CdAl$_{2}$S$_{4}$ (cadmium thioaluminate) [I4$_{1}$/amd, #141], bismuth-for-cadmium substitution, sublattice concentration 1/4 by GGA-PBEsol → calculated largest spacing between adjacent energy levels near the Fermi level 1.028 eV, calculated E$_{LUMO}$ − E$_{HOMO}$ 0.000 eV; vs experimental value: undoped CdAl2S4 (tetragonal, I-4): band gap = 4.2 eV (approximate)
(100) Ni$_{5}$Pd surface [C2/m, #12], t$_{film}$ = 12.4 Å by GGA-PBE → magnetization M 0.64 μB per atom